brunogeierite (iron(II) orthogermanate) by r2SCAN+rVV10 → ferromagnetic stabilization energy relative to the lowest competing magnetic order 20.7 meV per magnetic atom
CrTe2 in Fd-3m by DFT (PBE) → ferromagnetic stabilization energy relative to the lowest competing magnetic order 11.3 meV per magnetic atom
Ti<sub>2</sub>LiCl<sub>6</sub> in P-1 by r2SCAN+U+rVV10 → ferromagnetic stabilization energy relative to the lowest competing magnetic order 2 meV per magnetic atom
vanadium(II) oxide (VO) in Cmcm by DFT (r2SCAN) → ferromagnetic stabilization energy relative to the lowest competing magnetic order -492 meV per magnetic atom